r²SCAN-D4/SMD//B3LYP-D4 with no outer waters gives the aqueous conversion of [Te(OH)3(H2O)2]⁺ (distorted square pyramidal, singlet) to [Te(OH)3(H2O)3]⁺ (octahedral, singlet) (balanced by liquid water) (remark: not checked against measurements) a standard Gibbs energy difference (products − reactants) at 25 °C of 3.5 kJ mol⁻¹.

B3LYP-D4/C-PCM predicts that the first transition state in the aqueous cleavage of the Ga-O bond of GaF2(H2O)-OGa(OH)2(H2O) (a cluster model of Ga2O3) by H2O2 (keeping its O-O bond) (3 further explicit waters, etchant at 1 mol/L, a path on which the metal first binds the new group; at this point: Ga-O forms) has a length of the Ga–O bond to the leaving group of 1.912 angstrom, an imaginary frequency (absolute value) of 73 1/cm, a gallium–oxygen separation along the forming bond of 2.899 angstrom and an angle between the forming bond and the leaving-group bond of 73 deg.

PBE0-D3(BJ)//ωB97X-D3(BJ) predicts that the gas-phase dissociative ionization e⁻ + Hf(NMe2)2(OH)2 → Hf(NMe2)2(OH)⁺ + OH + 2 e⁻ (remark: not checked against measurements) has a thermodynamic threshold energy at 0 K of 11.10 eV.

r²SCAN gives an O vacancy with added F near the interface of amorphous Al2O3 on β-Ga2O3(-201) (1.1 Å into the β-Ga2O3 from interface 1) (remark: one site in one model; shallow levels aren't counted) a stable charge across the gap of β-Ga2O3 of 1 e.

r²SCAN gives Zn at the Si position in alpha-quartz SiO2 (P3_221) (remark: the spin is unsure; this charge state isn't settled) a Zn site-projected magnetic moment inside the PAW augmentation sphere, defect charge 0 of 0.20 μ_B.

ωB97M-V//r²SCAN+rVV10 predicts that InMe3 adsorbed on bare Si(100), with buckled dimers (p(2×2)) (coverage 0.85 per nm², reacted: split into InCH3 (on Si) and 2 × CH3 (on Si), 2 In-C bonds opened) (remark: the same calculation in r2SCAN+rVV10 missed its lab check; other products may be lower) has a ΔE_ads, reactive, from the gas phase (exothermic < 0) of -5.01 eV.

rev-vdW-DF2 predicts that solid Zr(C8H11)2Cl2 (C8H11 has SMILES Cc1c[c-](C)cc1C) (molecular crystal, space group C2/c, 2 formula units per primitive cell) has an average Zr–Cl bond length of 2.456 angstrom, an average Zr–C bond length of 2.535 angstrom, a shortest intermolecular C···H distance of 2.60 angstrom, a shortest intermolecular Cl···H distance of 2.69 angstrom and a closest intermolecular C···C contact of 3.53 angstrom.

harmonic transition-state theory on rev-vdW-DF2 predicts that the reaction Ta((CH3)3CNH)(NH)* → Ta((CH3)3CN)(NH)* + H* on N-terminated ε-TaN(10-11) (remark: this method missed its lab check on barriers) has a log10 k_fwd (s⁻¹) at 200 °C of 6.1, a log10 k_fwd (s⁻¹) at 300 °C of 7.3, a log10 k_fwd (s⁻¹) at 400 °C of 8.2 and a log10 of the reverse rate constant in s⁻¹ at 300 °C, per site at unit coverages of -0.8.